Calculated properties

According to r2SCAN + SOC, holes in rhombohedral Ba2Sr(AsO4)2 (R-3m, rhombohedral) has a highest power factor over relaxation time (300 K) of 13 ×10¹⁰ W/(m K² s), a highest power factor over relaxation time (600 K) of 19 ×10¹⁰ W/(m K² s) and a highest power factor over relaxation time (900 K) of 19 ×10¹⁰ W/(m K² s).